crystal  system  theory  remark  passivation reaction energy E_r w.r.t. F2 molecules, with the Fermi energy at the centre of the 4H-SiC band gap (negative values exothermic) [eV]  ΔE_pass for HF → 1/2 H2 passivation (exothermic < 0), E_F at midgap of 4H-SiC [eV]
a Si dangling bond (backed by two C and one N) with added F near the interface of nitrided SiO2 on 4H-SiC(11-20)  0.7 Å into the 4H-SiC from interface 2  r2SCAN meta-GGA  one site in one model; the site was built around H, so may be tight; a lower structure may be missing; not checked against measurements  -5.80  -2.98